fluorite-type cobalt disilicide [Fm-3m] by PBEsol → density of states at the Fermi energy 0.338 states/eV per atom, average band velocity magnitude at E_F 7.556 10⁵ m/s, arithmetic mean of the Voigt and Reuss shear moduli 73.20 GPa, modulus of elasticity (Hill average) 195.1 GPa, stiffness matrix element C11 262.0 GPa, stiffness matrix element C12 160.8 GPa [measured: Young's modulus 160 GPa, C11 225 GPa (single crystal, 298 K, ultrasonic), C12 138 GPa (single crystal, 298 K, ultrasonic)]